Calculated properties

r2SCAN+U shifted to the HSE06 gap gives MnTcO4Br (C2/m) a calculated blueshift of the absorption onset from the bandgap of 0.05 eV, an optical absorption edge at 10 μm⁻¹ (direct transitions only) of 2.35 eV, an optical absorption coefficient for vertical transitions at a wavelength of 589 nm of 0.00 per μm and an ideal solar cell efficiency η (thickness L = 0.5 μm, direct absorption) of 18.4 %.